Crystal & Space group & Case & Theory & Remark & Result \\
\hline
(111)-oriented Ag$_3$Pd surface & No. 221 & 4.7 Å slab & RPBE & doubtful & average DOS within approximately ±0.2 eV of the Fermi level 0.373 states/eV per atom \\
(010)-oriented CGe$_3$Si$_2$ surface & No. 8 & 5.4 Å slab & DFT-r2SCAN & - & average DOS within approximately ±0.2 eV of the Fermi level 0.355 states/eV per atom \\
TiCuAl2 & Imm2 & - & DFT-PBE & - & average DOS within approximately ±0.2 eV of the Fermi level 0.878 states/eV per atom; mean carrier speed at the Fermi energy 3.286 10⁵ m/s \\
(010)-oriented AsNb$_2$P surface & No. 44 & 5.2 Å slab & DFT-PBE & - & average DOS within approximately ±0.2 eV of the Fermi level 0.942 states/eV per atom \\
GeSbTi & - & (100)-oriented film, about 7 Å thick, with bismuth in place of the outermost antimony & DFT-PBEsol & - & average DOS within approximately ±0.2 eV of the Fermi level 0.789 states/eV per atom \\
(101)-oriented FeZr$_2$ surface & No. 140 & 8.3 Å slab & DFT-r2SCAN & - & average DOS within approximately ±0.2 eV of the Fermi level 1.139 states/eV per atom \\
FeB-type BTi & - & - & DFT-PBEsol & - & average DOS within approximately ±0.2 eV of the Fermi level 0.498 states/eV per atom \\
WMo & Cmme & (010) surface, 6.7 Å film & DFT-PBEsol & - & average DOS within approximately ±0.2 eV of the Fermi level 0.835 states/eV per atom \\